| Compound | System | Functional | Total magnetisation (charge state +1) [μ_B] | Total magnetisation (charge state -1) [μ_B] |
|---|---|---|---|---|
| monoclinic HfO2 | H interstitial | DFT-HSE06 | 0 | 0 |